Computed values

| formula | symmetry | method | result |
|---|---|---|---|
| monoclinic Cr5SnSe8 | No. 8 | r²SCAN | net magnetic moment μ 1.14 Bohr magnetons per atom |
| orthorhombic GeSb2Te4 | No. 55 | r2SCAN+rVV10 | magnitude of the Sb quadrupole coupling constant 240 MHz; Sb NQR frequency ν_NQR (highest line) 71.7 MHz |
| tetragonal CuAu6Ge | No. 139 | r²SCAN | minimum Au–Ge interatomic distance 2.75 angstrom; minimum Cu–Au interatomic distance 2.75 angstrom; nearest-neighbour spacing d(Au–Au) 2.93 angstrom |
| orthorhombic Ag2PuS3 | No. 71 | r²SCAN | net magnetic moment μ 0.68 Bohr magnetons per atom |
| monoclinic Li2CaBr4 | No. 12 | r2SCAN+rVV10 | ΔEf -1.96 eV per atom |
| cubic Ba2ZnSn | No. 225 | r²SCAN | absorptance averaged over the solar spectrum in the opaque limit 41 %; light transmittance τv of a 10 nm layer 22 %; mean imaginary dielectric constant ε₂ due to interband transitions at wavelengths of 800 to 2500 nm 40 |
| hexagonal MgAl5 | No. 187 | r²SCAN | nearest-neighbour spacing d(Al–Al) 2.82 angstrom; nearest-neighbour spacing d(Mg–Mg) 2.89 angstrom |
| monoclinic Zr2Ir2BiAs | No. 6 | r²SCAN | volume per atom 20.7 Å3/atom |
| hexagonal RbAgSe | No. 194 | r2SCAN+rVV10 | energy separation ΔE to the next valence band 0.00 eV |
| V6AuAl5 | Immm | r²SCAN | minimum Au–Al interatomic distance 2.61 angstrom; minimum V–Al interatomic distance 2.65 angstrom; nearest-neighbour spacing d(V–V) 2.65 angstrom |
| tetragonal Na2Mn2OSe2 | No. 139 | r²SCAN | splitting between the top valence band and the next same-spin band 0.83 eV |
| BiTaO4 | P-1 | r²SCAN | slope of Eg versus pressure -31.4 meV/GPa; theoretical band-gap deformation potential dE_g/d ln V 3.17 eV; theoretical hydrostatic deformation potential of the lowest direct gap (dE/d ln V) 3.17 eV; bulk modulus 101 GPa |